DFT results

We ran rVV10 on In4TeSeS2 (R3m, no. 160) and found that its volume is 30.5 Å³ per atom.